Simulation summary

rhombohedral ZnSnO3 (space group R32), neutral native zinc interstitial, 40-atom supercell, elemental reference states | PET-OMat-S (machine-learned potential) | formation energy 2.52 eV
hexagonal Y2Ni2Te (space group P-6m2), neutral native nickel interstitial, 35-atom supercell, elemental reference states | r²SCAN | formation energy 0.59 eV
cubic Ra2LuSbO6 (space group Fm-3m), neutral oxygen-site vacancy, 30-atom supercell, elemental reference states | PBEsol | formation energy 4.49 eV
rhombohedral TiBiAl2O6 (space group R3), neutral lithium interstitial, 40-atom supercell, elemental reference states | MACE-MPA-0 (machine-learned potential) | formation energy 1.35 eV
In2Ga3AsSb4 (space group Imm2), neutral In vacancy (next to 2 As and 2 Sb), 30-atom cell, from the pure elements | SCAN+rVV10 (remark: doubtful: it includes the strain energy of another functional's geometry) | formation energy 2.67 eV
orthorhombic La5Rh2Au (space group Fmmm), neutral gold-on-rhodium antisite (site 1 of 2), 32-atom supercell, elemental reference states | PET-OMat-S (machine-learned potential) | formation energy 0.18 eV
tetragonal ScHfGa6 (space group P4/mmm), neutral scandium-site vacancy, 32-atom supercell, elemental reference states | SevenNet-l3i5 (machine-learned potential) | formation energy 2.13 eV
tetragonal RhPt6Au (space group P4/mmm), neutral platinum-on-gold antisite, 32-atom supercell, elemental reference states | PET-OMAD-S (machine-learned potential) | formation energy -0.24 eV
monoclinic La5Ti2O12 (space group C2/m), neutral lanthanum-site vacancy (site 2 of 3), 38-atom supercell, elemental reference states | PBEsol | formation energy 14.19 eV
monoclinic Sn5Se4 (space group P21/c), neutral selenium-site vacancy (site 1 of 2), Sn-rich case, periodic cell with 36 atoms | optB88-vdW (remark: doubtful: it includes the strain energy of another functional's geometry) | formation energy 0.43 eV
orthorhombic ordered Ta5Ge2.5Si0.5 (space group F222), neutral germanium-site vacancy (10-fold site), 32-atom supercell, elemental reference states | r2SCAN+SOC (remark: doubtful: it includes the strain energy of another functional's geometry) | formation energy 3.69 eV
ZrPtS3Te (space group P3m1), neutral S-on-Te antisite, 24-atom cell, from the pure elements | optB86b-vdW (remark: doubtful: it includes the strain energy of another functional's geometry) | formation energy -0.54 eV
tetragonal Ca2Rh4AlSi3 (space group P-4m2), neutral aluminum-site vacancy, 40-atom supercell, elemental reference states | PET-OMAD-S (machine-learned potential) | formation energy 1.50 eV
MgCd4Zn2Te7 (space group Imm2), neutral Te interstitial, 28-atom cell, from the pure elements | WC (remark: doubtful: it includes the strain energy of another functional's geometry) | formation energy 1.67 eV
monoclinic MgZn3S2Se2 (space group Pm), neutral sulfur-site vacancy (next to 4 Zn), 32-atom supercell, elemental reference states | r²SCAN | formation energy 4.15 eV
Ti3Nb3Ir2 (space group R32), neutral Ir-on-Ti antisite, 32-atom cell, from the pure elements | PET-OMat-S (machine-learned potential) | formation energy 0.03 eV